Calculated properties

1. theta-Al2O3, (F_O + H_i) complex, charge -1, spin 1/2, on the O site with 3 Al at a mean 1.83 Å, about C1 symmetry, nucleus: Al with 3 O at 1.76 to 1.80 Å and 1 F at 1.93 Å, with the most spin: HSE (remark: this charge is never the stable one; the isotropic part lacks core polarization) aluminum-27 A-tensor principal value closest to zero 641 MHz, intermediate-magnitude principal value of the ²⁷Al hyperfine tensor 644 MHz, largest-magnitude principal component of A(²⁷Al) 729 MHz
2. wurtzite AlN (space group P63mc), Be on Al's site next to Zn on Al's site, charge +1, spin 3/2, about Cs symmetry, nucleus: Al with 4 N at 1.87 to 1.90 Å, 1.89 Å from the atom with the most spin, mean of 2 alike: HSE (remark: a lower, rearranged state exists; a state with opposed spins is lower; the ground state is unsure; the isotropic part lacks core polarization) aluminum-27 A-tensor principal value closest to zero -8.36 MHz, intermediate-magnitude principal value of the ²⁷Al hyperfine tensor -9.40 MHz, largest-magnitude principal component of A(²⁷Al) -9.56 MHz